At the r2SCAN ΔSCF on r2SCAN+rVV10 geometries level, a surface Co atom (bonded to 9 Co, and to C of the adsorbate; 0.1 Å above the adsorbate-free surface's top heavy atom) beside intact adsorbed Pt(MeCp)Me3 on bare Co(0001) (coverage 1.19 per nm²) (remark: its lab check passed, but had no case like this; at best metastable, as a reacted form is lower; about the mean of a spin-split line) shows a Co 2p3/2 binding energy shift relative to the substrate peak of -0.10 eV, an initial-state contribution to the Co 2p3/2 core-level shift relative to the substrate peak of -0.17 eV and a final-state component of the Co 2p3/2 CLS (referenced to the substrate line) of 0.07 eV.